Calculated properties

We ran CHGNet 0.3.0 (machine-learned potential) on Hf2CN (R-3m) (+1% uniaxial strain along [100], other dimensions held) and found that its strain energy E_s is 1.597 meV per atom and its stress along the uniaxial loading direction (positive for tension) is 4.185 GPa.
We ran HSE06@PBE on rhombohedral Li3SbS3 (R3c) and found that its calculated band-gap energy is 3.3 eV.
We ran r2SCAN+D3(BJ) on AgSn (Pm-3m) (remark: doubtful: it includes the strain energy of another functional's geometry) and found that its formation energy is 0.2 eV/atom.
We ran MACE-MPA-0 (machine-learned potential) on hexagonal ordered W0.5Mo0.5Ru3 (P-6m2) ((11-20) in-plane biaxial strain of -3%) and found that its cell volume per atom is 14 Å^3/atom.
We ran GGA-PBE on cubic CaV2O6 (calcium vanadium oxide) (Fm-3m) (with the lattice vectors of CaTa2O6) and found that its Poisson's ratio (Voigt–Reuss–Hill average) is 0.172, its polycrystalline longitudinal sound velocity is 7.270 km/s, its aggregate shear-wave velocity V_S is 4.578 km/s and its θ_D^el is 624.3 K.
When trigonal In3P2As (P3m1) (P3m1-ordered, unlike-pair fraction 17%) is calculated with PBE0@PBE, the calculated band-gap energy is 1.7 eV.
When ScCl3 (R-3) (+1.5% biaxial strain in the (0001) plane) is calculated with r2SCAN+rVV10, the lowest zone-center optical phonon frequency (negative if imaginary) is 82.94 1/cm.
We ran MS2 on orthorhombic Hf2Nb3 intermetallic (Fmmm) ((100) in-plane biaxial strain of -0.75%) and found that its electronic density of states near the Fermi level (within about 0.2 eV) is 1.568 states/eV per atom.
When tetragonal Sr2TiMoO6 (strontium titanium molybdenum oxide) (I4/m) is calculated with GGA-PBE (remark: doubtful), the maximum site-projected spin moment is 0.245 μB.
When GdRuC4 (Pbam) is calculated with PBE+U, the net magnetic moment μ is 1.2 μB/atom.
We ran GGA-PBE on Pb2TiSnO6 (Pmm2) (+1% biaxial strain in the (001) plane) and found that its cell length a is 4.074 Å, its b is 8.083 Å, its length of lattice vector c is 4.207 Å, its volumetric mass density is 8.113 g/cm3, its average nearest-neighbor distance ⟨d_NN⟩ is 2.070 Å and its shortest center-to-vertex distance in the Sn coordination polyhedron is 2.029 Å.
We ran GGA-PBEsol on HfZr2SiO8 (P-4m2) (remark: doubtful) and found that its reciprocal of the direction-averaged inverse hole effective mass is 1.352 mₑ.
When trigonal ordered Ge0.625Si0.375 (P3m1) (uniaxial ε_[1-100] = +3.6%, ε_⊥ = 0) is calculated with GGA-PBEsol, the lowest zone-center optical phonon frequency (negative if imaginary) is 50.36 1/cm.
We ran GGA-PBE on orthorhombic VW intermetallic (Cmmm) (ε_biax = +2% in the (001) plane, all other strains zero) and found that its calculated band-gap energy is 0.0 eV.
We ran GW (G0W0@PBE) on tetragonal CaFCl (P4/nmm) ((001) in-plane biaxial strain of +1.5%) and found that its calculated E_g (direct) is 8.877 eV.
We ran LDA on CuCl2 (P4/mmm) (remark: doubtful) and found that its electronic density of states near the Fermi level (within about 0.2 eV) is 0.567 states/eV per atom.
We ran GGA-PBE on monoclinic ordered Ga0.625Al0.375N (Cm) (Cm-ordered, unlike-pair fraction 58%) and found that its cell volume per atom is 11 Å^3/atom.
When cubic Ga4PN3 (P-43m) (with the lattice vectors of Ga4AsN3) is calculated with PET-OMAD-S (machine-learned potential), the modulus of rigidity (Hill average) is 75.07 GPa, the Young's modulus (Voigt–Reuss–Hill average) is 186.1 GPa, the elastic stiffness coefficient c11 is 187.7 GPa, the elastic stiffness coefficient c12 is 84.99 GPa and the elastic stiffness coefficient c44 is 96.83 GPa.
We ran LDA on cubic ordered Sn0.625Ge0.375 (P-43m) (remark: doubtful) and found that its electronic density of states near the Fermi level (within about 0.2 eV) is 0.032 states/eV per atom.
We ran GGA-PBEsol on hexagonal Li8TiO6 (lithium titanium oxide) (P6_3cm) and found that its cell volume per atom is 9 Å^3/atom.
We ran r²SCAN on tetragonal Nb2CN (P4/mmm) (uniaxial ε_[100] = +4.5%, ε_⊥ = 0) and found that its electronic density of states near the Fermi level (within about 0.2 eV) is 0.459 states/eV per atom, its average electron speed at the Fermi level is 7.709 10⁵ m/s, its strain energy E_s is 34.40 meV per atom and its stress along the uniaxial loading direction (positive for tension) is 21.08 GPa.
When a sheet of ZrS2 is calculated with HSEsol, the calculated E_g (direct) is 2.557 eV.
When W2MoReS8 (P-6m2) is calculated with HSE03, the calculated band-gap energy is 0.0 eV.
We ran revPBE on tetragonal ScSnSe2I (I-4m2) (uniaxial strain ε = +3% along [001]) and found that its cell volume per atom is 36 Å^3/atom.
We ran SCAN on monoclinic ordered Zr0.6Ti0.4O2 (C2/m) and found that its calculated band-gap energy is 2.8 eV.
When tetragonal Hg2ZnTe3 (mercury zinc telluride) (I-4m2) is calculated with PET-OMat-S+D3(BJ) (machine-learned potential), the elastic stiffness coefficient c44 is 21.94 GPa, the Poisson's ratio (Voigt–Reuss–Hill average) is 0.342, the polycrystalline longitudinal sound velocity is 2.931 km/s, the aggregate shear-wave velocity V_S is 1.436 km/s and the θ_D^el is 150.1 K.
We ran GGA-PBE on Na2HfMoO6 (R3) and found that its cell volume per atom is 12 Å^3/atom.
When tetragonal Cd4CF4 (I4/mmm) is calculated with GGA-PBE, the cell volume per atom is 14 Å^3/atom.
When orthorhombic Lu4Ni13C4 (lutetium nickel carbide) (Cmmm) is calculated with GGA-PBE, the formation energy is -0.4 eV/atom.
When cubic Al3BSb4 (P-43m) (uniaxial strain ε = -2% along [001]) is calculated with SevenNet-0 (machine-learned potential), the strain energy E_s is 0.878 meV per atom and the stress along the uniaxial loading direction (positive for tension) is -0.498 GPa.
We ran GGA-PBEsol on orthorhombic Rb2MnSe2 (rubidium manganese selenide) (Ibam) ((100) in-plane biaxial strain of +2.4%) and found that its net magnetic moment μ is 1.0 μB/atom.
We ran GGA-PBEsol on trigonal SnGe2Te3 (P-3m1) and found that its cell length a is 4.252 Å, its length of lattice vector c is 10.45 Å, its volumetric mass density is 6.564 g/cm3, its average nearest-neighbor distance ⟨d_NN⟩ is 2.985 Å, its shortest center-to-vertex distance in the Sn coordination polyhedron is 3.114 Å and its longest Sn–neighbour distance in the first coordination sphere is 3.114 Å.